Calculated properties

crystal; space group; method; result
LiSrBiS3; P2_1/m, #11; r2SCAN + SOC; "valence-band spin splitting 0.00 meV; valence-band spin-splitting strength αv 0.00 eV Å; conduction-band spin splitting Δc 0.00 meV; spin-splitting coefficient α for conduction electrons 0.00 eV Å"
Ti3Rh4Ga; Pmma; DFT-r2SCAN; "C_abs/V of a small sphere in water (400–700 nm) 9.3 μm²/μm³; C_abs/V of a small sphere in water (700–1350 nm) 5.5 μm²/μm³"
La3C2Br3; C2221; r2SCAN+rVV10; density of states at the Fermi level 0.12 per eV per atom
Cu5Cr2O10; P-1, #2; r2SCAN+U; "K/G 2.28; speed of longitudinal sound waves 4.79 km/s; transverse speed of sound 2.52 km/s; Debye sound velocity vD 2.82 km/s; Debye temperature TD 367 K; κ_min 1.0 W/(m K)"
Fe6Ni5Zn; Cmmm, #65; DFT-r2SCAN; "mean net atomic charge of Fe from Bader analysis 0.28 e; mean net atomic charge of Ni from Bader analysis -0.33 e; mean net atomic charge of Zn from Bader analysis -0.04 e"
Ca3MnN4; Pmn2_1, #31; DFT-r2SCAN; "Bader volume averaged over Ca sites 13.4 Å^3; Bader volume averaged over Mn sites 8.3 Å^3; Bader volume averaged over N sites 18.7 Å^3"
SnNb3S6; P6_322, #182; DFT-r2SCAN; "interband imaginary permittivity ε″ at 3 eV 11; interband imaginary permittivity ε″ at 5 eV 13"
K3NpV2S6; C2/m, #12; DFT-r2SCAN; magnetic moment per atom 0.67 μB/atom